First-principles data

Calculations on the (1 1 0) facet of Lu-Ni-Zn-In compound LuNiZnIn (space group F$\bar{4}$3m) (9.1 Å thick) with DFT-PBE yield a work function φ of 4.00 eV.

With DFT-PBEsol, we obtain for a (10-10) film of RhBi (about 7 Å thick) a work function φ of 4.35 eV.

With vdW-DF-cx, we obtain for a sheet of BiVC2 (space group P3m1) (1 layer) (remark: doubtful) a work function φ of 4.47 eV.

With DFT-PBE, we obtain for the (1 1 0) GeCo surface (space group Pm$\bar{3}$m) (8.3 Å thick) a work function φ of 4.61 eV.